compound  space group  theory  Re εr at 633 nm wavelength  ε″(633 nm)
TaNiB  P21/m  DFT (r2SCAN)  10  27
Ni6GaAs  P4/mmm  DFT (r2SCAN)  -16  26
TiWMoMn  F-43m  DFT (r2SCAN)  7.6  30
NiCu4Zn  C2/m  DFT (r2SCAN)  -12  18
Zr2S3  C2/m  DFT (r2SCAN)  -2.2  4.7
CaBi2F11  Ibam  DFT (r2SCAN)  2.0  0.06
LaCo2As2  I4/mmm  DFT (r2SCAN)  3.2  14
Sc2Mg3Ag2  C2/m  DFT (r2SCAN)  -7.0  13
TiMoZn2  P4/mmm  DFT (r2SCAN)  5.9  26
TbNiSi2  Cmcm  DFT (r2SCAN)  4.2  18
La2Ir3PdAs4  P-4m2  DFT (r2SCAN)  1.4  11
Ba2Cu2Ga  R-3m  r2SCAN+rVV10  -2.9  8.9
Ca2PdAu  P2_1/m  DFT (r2SCAN)  -5.0  17
Ca4ZnAl  P4/mmm  DFT (r2SCAN)  -9.7  7.8
LaNb2Os2  I4/mmm  DFT (r2SCAN)  6.8  21
Sr2Pt3CuGa4  P-4m2  DFT (r2SCAN)  -10  14